Simulation summary

[r²SCAN+rVV10] freestanding HfO2 membrane with (100) faces and 8 cation layers, derived from the tetragonal P42/nmc polymorph, indices for (a, b, c) = (3.6, 3.6, 5.2) Å, 1 HF(ads) per 37 Å² on each side (remark: not checked against measurements; it may have no barrier to the lower form; only metastable): average bond length in cation layer 1 from the surface (averaged over both surfaces) = 2.073 Å, average bond length in cation layer 2 from the surface (averaged over both surfaces) = 2.152 Å, average bond length in cation layer 3 from the surface (averaged over both surfaces) = 2.132 Å, average bond length in cation layer 4 from the surface (averaged over both surfaces) = 2.139 Å
[HSE06 on r²SCAN+rVV10 geometries] polar orthorhombic HfO2 (space group Pca2_1) with 3.12% of the cations replaced by V and 1.56% of the anions replaced by N, cell relaxed to zero stress, single Hf31VO63N SQS, all units switched together through Pbcm, oxygen penetrating the cation planes: theoretical E_gap (at the transition state) = 3.81 eV
[rev-vdW-DF2//r²SCAN+rVV10] bare ruthenium(0001), reaction Ru(C6H6)(chd) → Ru(chd)* + C6H6* (Ru(C6H6)(chd) = (benzene)(1,3-cyclohexadiene)ruthenium) at a full inhibitor layer of bis(dimethylamino)dimethylsilane (bound by SiMe2(NMe2)2 → SiC6H17N2* + ½ H2; 1.9 per nm²), A = 1.57 nm² per cell (remark: not checked against measurements; a higher saddle may lie on the way; an unconfirmed saddle; the inhibitors move aside, over an unknown barrier): ΔE‡ relative to the separated reactants = 0.60 eV, activation barrier relative to the adsorbed state = 1.25 eV, ΔETS, inhibited minus uninhibited surface, each at its best site = 3.16 eV
[ωB97X-D3(BJ)] gaseous FeO2⁺, quartet, rearranged, cation of: iron dioxide (remark: lacks the spin-orbit correction): ZPE = 0.132 eV
[rev-vdW-DF2] solid Ni(S2CNEt2)2, molecular crystal, space group P21/c, Z = 2 in the primitive cell: calculated density = 1.517 g cm⁻³, unit cell dimension along the unique axis = 11.352 Å, lowest optical phonon frequency at Γ = 36 cm^-1
[DFT-PBEsol] Ir_6 adsorbed on O-for-N substituted TiN(111) (the next N layer fully replaced by O), best structure from the search, no reaction with the substrate (remark: the same calculation in r2SCAN+rVV10 missed its lab check; rests on an intact structure that is metastable against reacting with the surface; an idealized termination): energy per atom to break the cluster up completely into isolated adatoms on the surface = 3.12 eV, energy cost of splitting off one atom as an isolated adatom = 4.47 eV, fragmentation energy into adsorbed clusters of 4 and 2 atoms = 5.34 eV, fragmentation energy into adsorbed clusters of 3 and 3 atoms = 5.83 eV
[r²SCAN ΔSCF on r²SCAN+rVV10 geometries] bare Si(100), with buckled dimers (p(2×2)), surface Si atom (bonded to H and 3 Si; 0.3 Å below the adsorbate-free surface's top heavy atom) beside reacted AsH3 (split into AsH2 (on Si) and H (on Si)), coverage 0.85 per nm² (remark: its lab check passed, but had no case like this; other products may be lower): EB(Si 2p3/2) (adsorbate-free surface E_vac = 0, calibrated to one experimental line) = 104.62 eV, Si 2p3/2 CLS relative to the substrate component = 0.37 eV, initial-state part of BE(Si 2p3/2) − BE(substrate Si 2p3/2) = 0.18 eV, final-state term of ΔEB(Si 2p3/2) relative to the substrate peak = 0.19 eV
[ωB97M-V//ωB97X-D3(BJ)] gas-phase conversion of MoOF4 to MoO(CH3O)F3 via protonolysis by CH3OH with release of HF: κ_Eckart (highest TS, 100 °C) = 1.4, κ_Eckart (highest TS, 200 °C) = 1.3, κ_Eckart (highest TS, 300 °C) = 1.2, κ_Eckart (highest TS, 400 °C) = 1.1
[PBE0-D3(BJ)/SMD//B3LYP-D4] aq. reaction producing SiH(OH)3 + GeH4 from H2O + SiH(OH)2(GeH3), 1 M undissociated species in pure water, implicit solvent only (remark: checked against only a few measurements): ΔG at 25 °C = -97.4 kJ mol⁻¹
[optB88-vdW//rev-vdW-DF2] the reaction SiHF3* → SiHF2* + F* on Rh(111) (remark: not checked against measurements): reaction energy at infinite separation of the adsorbed species = 0.73 eV
[r²SCAN + T-matrix and Boltzmann transport] zinc-blende GaAs (F-43m), Se on As's site, charge +1, no free-carrier scattering (remark: this method missed its lab check on dopants that give free carriers; the defect's scattering is probably a little low): lattice thermal conductivity (LTC) with 1 × 10^17 defects/cm^3 at T = 300 K = 42.6 W m⁻¹ K⁻¹, phonon heat conductivity for 1 × 10¹⁸ defects per cubic centimetre at 300 K = 42.5 W m⁻¹ K⁻¹, lattice thermal conductivity (LTC) with 1 × 10^19 defects/cm^3 at T = 300 K = 42.0 W m⁻¹ K⁻¹, phononic thermal conductivity at 300 K with 1 × 10²⁰ defects per cubic centimeter = 38.3 W m⁻¹ K⁻¹, κ_lat(300 K) at a defect concentration of 1×10²¹ cm⁻³ = 24.4 W m⁻¹ K⁻¹
[HSE06 on r²SCAN geometries] a-InZnO (In:Zn = 1:1), O atom (bonded to 3 In and 1 Zn; 3.41 Å from the defect) at interstitial H (charge +1; as a hydroxyl; nearest metals Zn at 2.3 Å, Zn at 2.5 Å, In at 2.6 Å, Zn at 2.9 Å and In at 2.9 Å) (remark: such values missed their lab check; a learned potential made the glass): nuclear quadrupole coupling constant C_Q of ¹⁷O = -2.06 MHz
[RPBE//r²SCAN+rVV10] I/Al(110) with 2.2 I atoms nm⁻² adsorbed on the originally clean surface, reaction I(g) → I(surface), surface area of 0.90 nm² per cell (remark: r2SCAN+rVV10 missed its lab check): mean differential reaction energy over the range from zero to this coverage = -2.30 eV
[harmonic transition-state theory on rev-vdW-DF2] reaction Ti(CH3CH(CH2)CH3)(CH3)Cl2* + H* → Ti(CH3)Cl2* + CH3CH(CH3)CH3* on Al-terminated γ-TiAl(110) (remark: this method missed its lab check on barriers; a much lower path may exist): log₁₀(k1/s⁻¹), forward step, per site with θ = 1 for each adsorbed reactant, T = 200 °C = -0.7, log₁₀(k1/s⁻¹), forward step, per site with θ = 1 for each adsorbed reactant, T = 300 °C = 1.9, log₁₀(k1/s⁻¹), forward step, per site with θ = 1 for each adsorbed reactant, T = 400 °C = 3.7, log10 of the reverse reaction rate per site in s⁻¹ at unit coverages and 300 °C = 0.9
[HSE06 ΔSCF on r²SCAN geometries] α-quartz SiO2 (P3221), complex of nitrogen at the oxygen position and interstitial sodium, charge 0, atom: N with 2 Si at 1.63 Å and 1 Na at 2.32 Å, part of the defect (remark: such values missed their lab check): N 1s core-level shift with respect to N_O in the -1 charge state = 1.31 eV
[rev-vdW-DF2] reaction Mo((CH3)3CN)* → Mo(CH3C(CH2)(CH3)N)* + H* on Si-terminated Mo3Si(110) (remark: this method missed its lab check; the barrier may be too low, as DFT didn't follow the whole path): activation energy from the adsorbed reactant = 0.83 eV
[r²SCAN + harmonic transition-state theory] O vacancy near the amorphous ZrO2/amorphous SiO2 interface, 1.2 Å into the amorphous ZrO2 from interface 1, total charge 0, reaction: the O vacancy + H2 → 2 H on its cations (remark: one path at one site in one model; the bonds that change differ from those named; the H2 is bound to the site; may include a change elsewhere in the stack; only H's modes are counted; no tunnelling; not checked against measurements): kr,H/kr,D at 125 °C = 1.4, kr,H/kr,D at 400 °C = 1.4
[r²SCAN with semicore states] a-InGaZnO (In:Ga:Zn = 5:1:6), In atom (bonded to 4 O at 2.05 to 2.12 Å), quenched sample no. 4, free of defects (remark: such values missed their lab check, which had only other elements; a learned potential made the glass): ¹¹⁵In NMR quadrupolar coupling parameter C_Q = 199 MHz
[DD-PBE0 on HSE06 geometries] 4H-SiC (P63mc), N on C's site next to P on C's site, 4H polytype, charge +1, spin 1/2, on the hexagonal site of C and the hexagonal site of C, about C1 symmetry, nucleus: Si with 2 C at 1.85 Å, 1 N at 1.88 Å and 1 P at 2.20 Å, with the most spin (remark: sensitive to the k-mesh; the isotropic part lacks core polarization): isotropic ²⁹Si hyperfine parameter A_iso = -84.9 MHz, anisotropic ²⁹Si hyperfine constant b (A∥ = a + 2b) = -23.5 MHz
[r²SCAN+rVV10] free-standing 1T-SnS2 monolayer with Sb at the Sn site (remark: not checked against measurements): neutral formation energy referenced to solid Sb and α-Sn = 1.28 eV
[PBE0-D3(BJ)//ωB97X-D3(BJ)] gas-phase electron-impact dissociative ionization e + Si(CF3)Cl3 → SiCl3⁺ + CF3 + 2e (remark: not checked against measurements): 0 K thermochemical limit for the reaction = 11.32 eV
[PBE0-D3(BJ)//ωB97X-D3(BJ)] reactant complex of the gas-phase abstraction Ni(tmeda)Cl2 + OH → Ni(CH3N(CH3)CH2CHN(CH3)CH3)Cl2 + H2O, doublet; tmeda: tetramethylethylenediamine (remark: not checked against measurements; spin-contaminated): H_rel (298 K, separated reactants as zero) = -98.8 kJ mol⁻¹
[RPBE] adsorbed BH3 on bare Cu(111), molecular adsorption, coverage 1.14 nm⁻² (remark: the same calculation in r2SCAN+rVV10 missed its lab check): E(adsorbate/surface) − E(surface) − ½E(B2H6) = -0.02 eV
[DFT-PBEsol] SrTiO3 (perovskite, 8 f.u. cell, 5 Ca in place of Sr), single SQS, relaxed to zero stress (remark: not checked against measurements; the perovskite cell's tilts and polarity may come from its cation order): excess energy over a mechanical mixture of 0.375 perovskite SrTiO3 and 0.625 perovskite CaTiO3 = 59.6 meV per formula unit